Calculated properties

compound & system & theory & remark & ¹⁷O quadrupole coupling C_Q (eQV_zz/h) [MHz] & electric-field-gradient (EFG) asymmetry η \\
\hline
a-InGaZnO$_{4}$ (cooling rate 270 K/ps) & O atom (neighbours Ga at 1.78 Å (which has 3 O), Ga at 1.90 Å (4 O), In at 2.26 Å (5 O); 2.83 Å from the defect) at an O vacancy (charge +2; the missing O was bonded to 1 In, 1 Ga and 2 Zn; nearest metals In at 2.2 Å, Ga at 2.4 Å, Zn at 2.4 Å, Zn at 2.5 Å and In at 3.6 Å) & LAK on r2SCAN geometries & such values missed their lab check; a learned potential made the glass & 6.20 & 0.64 \\